θ-TaN(0001), with a full layer of NH in the places of the next N, HfCl4 adsorbed, A = 0.89 nm², P = 10 Pa
functional: transition-state theory on r2SCAN+rVV10
remark: not checked against measurements; its electronic state is in doubt
log10 of the equilibrium fractional coverage by the intact molecule at 250 °C, ignoring reactions: -0.1

amorphous Al2O3 with 7.2 OH per nm², Mo(CO)6 adsorbed on a full inhibitor layer of methanesulfonic acid (bound by MeSO3H + OH* → CH3SO3* + H2O; 3.6 per nm²), less one molecule per cell,, 1.11 nm² cell, gas at 10 Pa
functional: transition-state theory on HSE06-D3(BJ)//r2SCAN+rVV10
remark: not checked against measurements; one patch of a glass that a learned potential made; the slab has a lower form; with estimated vibrations
log10 of the equilibrium fractional coverage by the intact molecule at 250 °C, ignoring reactions: -6.1

p(2×2) asymmetric-dimer structure of clean Si(100), BCl3 adsorbed, A = 1.18 nm², P = 10 Pa
functional: transition-state theory on optB88-vdW//r2SCAN+rVV10
remark: not checked against measurements
log10 of the equilibrium fractional coverage by the intact molecule at 250 °C, ignoring reactions: -2.3

OH-terminated amorphous HfO2 (6.7 OH nm⁻²), tetrakis(tert-butoxo)hafnium adsorbed on a full inhibitor layer of acetylacetone (enol) (bound by Hacac + OH* → C5H7O2* + H2O; 3.3 per nm²), less one molecule per cell,, A = 1.19 nm², P = 10 Pa
functional: transition-state theory on optB88-vdW//r2SCAN+rVV10
remark: not checked against measurements; crowded by its periodic images; one patch of a glass that a learned potential made; with estimated vibrations
log10 of the equilibrium fractional coverage by the intact molecule at 250 °C, ignoring reactions: -5.4